Crystal  System  Functional  Remark  ε(+1/0) − E_VBM, 4H-SiC [eV]
interstitial C near the interface of nitrided SiO2 on the polar faces of 4H-SiC  5.6 Å into the amorphous SiO2 from interface 2, the C face, (000-1), of 4H-SiC against nitrided SiO2, bonded to 2 O + 1 Si at charge +2, bonded to 1 O + 2 Si at charge -2  HISS  one site in one model; a metastable level in HSE06; includes a wider rearrangement of the stack; the same calculation in HSE06 missed its lab check  1.19